Calculated properties

Task: estimate the GGA-PBEsol result for Sc-site La (La$_\text{Sc}$) in orthorhombic Sc$_{2}$Pd$_{5}$Al [Pbam] (1-in-8 replacement).
Answer: DOS within ~0.4 eV of E$_{F}$ 0.506 states/eV per atom